When the Ca1 Nb1 O3(100) surface (space group Pnma, orthorhombic) (8.5 Å film) is calculated with PBEsol+DMFT, the largest screened d-shell local moment in the paramagnetic phase is 0.384 μ_B, the largest instantaneous d-shell magnetic moment is 1.496 μ_B and the quasiparticle mass enhancement is 1.441.
When Co1 P1 Sc2 (space group Amm2, orthorhombic) is calculated with PBEsol+DMFT, the largest screened d-shell local moment in the paramagnetic phase is 0.223 μ_B, the largest instantaneous d-shell magnetic moment is 1.423 μ_B and the quasiparticle mass enhancement is 1.279.
We ran PBEsol+DMFT on a neutral Zn-on-Mn antisite (ZnMn) in Au1 Mn1 Zn2 (space group I-4m2, tetragonal) (32-atom cell) and found that its largest screened d-shell local moment in the paramagnetic phase is 3.356 μ_B and its largest instantaneous d-shell magnetic moment is 3.497 μ_B.
When the Cu1 Ni1 Te1(110) surface (space group F-43m, cubic) (6.1 Å film) is calculated with PBEsol+DMFT, the largest screened d-shell local moment in the paramagnetic phase is 0.178 μ_B, the largest instantaneous d-shell magnetic moment is 0.948 μ_B and the quasiparticle mass enhancement is 1.407.
We ran PBEsol+DMFT on As1 N7 Pd4 (space group R3, rhombohedral) and found that its largest screened d-shell local moment in the paramagnetic phase is 0.012 μ_B and its largest instantaneous d-shell magnetic moment is 0.865 μ_B.
We ran PBEsol+DMFT on Ir4 Mn1 (space group I4/m, tetragonal) (remark: not the ground state) and found that its largest screened d-shell local moment in the paramagnetic phase is 2.826 μ_B and its largest instantaneous d-shell magnetic moment is 3.210 μ_B.
When a neutral Hf vacancy in Hf2CrSi2 (space group P4/mbm) (30-atom cell) is calculated with PBEsol+DMFT, the largest screened d-shell local moment in the paramagnetic phase is 1.661 μ_B and the largest instantaneous d-shell magnetic moment is 2.573 μ_B.
We ran PBEsol+DMFT on Ru-site Cu (CuRu) (site 3 of 4) in Co7 Ni1 Ru4 (space group P3m1, trigonal) (25% Cu) and found that its largest screened d-shell local moment in the paramagnetic phase is 0.882 μ_B and its largest instantaneous d-shell magnetic moment is 1.665 μ_B.
We ran PBEsol+DMFT on LaPdGaN (space group P4/nmm) and found that its largest screened d-shell local moment in the paramagnetic phase is 0.019 μ_B and its largest instantaneous d-shell magnetic moment is 0.728 μ_B.
We ran PBEsol+DMFT on Ga substituting for Co in D019 WCo3 (space group P63/mmc) (16.7% Ga) and found that its largest screened d-shell local moment in the paramagnetic phase is 0.262 μ_B and its largest instantaneous d-shell magnetic moment is 1.484 μ_B.
When Ru substituting for Fe in LiFeSn2O6 (space group C2/c) (1 in 4) is calculated with PBEsol+DMFT (remark: not the ground state), the largest screened d-shell local moment in the paramagnetic phase is 4.751 μ_B and the largest instantaneous d-shell magnetic moment is 4.775 μ_B.
When the Ni1 Sc1 Ti1(10-10) surface (space group P-62m, hexagonal) (3.6 Å film) is calculated with PBEsol+DMFT, the largest screened d-shell local moment in the paramagnetic phase is 0.756 μ_B, the largest instantaneous d-shell magnetic moment is 1.828 μ_B and the quasiparticle mass enhancement is 1.564.
We ran PBEsol+DMFT on MnPt2Zn8 (space group Immm) (remark: not the ground state) and found that its largest screened d-shell local moment in the paramagnetic phase is 2.791 μ_B and its largest instantaneous d-shell magnetic moment is 3.063 μ_B.
We ran PBEsol+DMFT on Cl2 Cu3 H6 O6 Zn1 (space group P-3m1, trigonal) and found that its largest screened d-shell local moment in the paramagnetic phase is 0.879 μ_B and its largest instantaneous d-shell magnetic moment is 0.947 μ_B.
We ran PBEsol+DMFT on a neutral Si-on-Pt antisite (Si_Pt) (5-fold site) in La2 Pt3 Si4 V1 (space group P-4m2, tetragonal) (30-atom cell) and found that its largest screened d-shell local moment in the paramagnetic phase is 1.854 μ_B and its largest instantaneous d-shell magnetic moment is 2.540 μ_B.
We ran PBEsol+DMFT on Cu-site Mn (MnCu) in stannite Cu2ZnSnS4 (25% Mn) and found that its largest screened d-shell local moment in the paramagnetic phase is 4.740 μ_B and its largest instantaneous d-shell magnetic moment is 4.769 μ_B.